DFT results

Calculations on ordered PdAs₁.₅P₀.₅ [No. 1] with WC (remark: doubtful: it includes the strain energy of another functional's geometry) yield a ΔH_mix relative to PdAs₂ (C2/c) and PdP₂ (C2/c) of 15.24 meV atom⁻¹.